DFT results

Q: What does DFT-r2SCAN give for a Zn atom (bonded to 4 O; 3.28 Å from the defect) at interstitial H (charge -1; as a hydroxyl; nearest metals Zn at 2.2 Å, Zn at 2.4 Å, Ga at 2.5 Å, Ga at 3.0 Å and Ga at 3.0 Å) in amorphous ternary oxide containing gallium and zinc in a mole ratio of 1 to 1 (remark: not checked against measurements; a learned potential made the glass; metals trap two of the electrons; includes a lasting rearrangement of the glass; without the cell's charged background, about 0.2 eV higher per unit of positive charge; with the core hole its sign may differ)?
A: The initial-state Zn 1s binding-energy shift (relative to its element's mean in the defect-free film) is 0.25 eV and the initial-state Zn 1s binding-energy shift (relative to the same atom without the defect) is 0.44 eV.

Q: What does DFT-r2SCAN give for a Zn atom (bonded to 4 O; 2.44 Å from the defect) at interstitial H (charge +1; as a hydroxyl; nearest metals Zn at 2.4 Å, Zn at 2.4 Å, Zn at 2.6 Å, In at 2.6 Å and In at 2.9 Å) in amorphous In-Zn oxide (In:Zn = 1:3) (remark: not checked against measurements; a learned potential made the glass; without the cell's charged background, about 0.2 eV higher per unit of positive charge; with the core hole its sign may differ)?
A: The initial-state Zn 1s binding-energy shift (relative to its element's mean in the defect-free film) is 0.43 eV and the initial-state Zn 1s binding-energy shift (relative to the same atom without the defect) is 0.17 eV.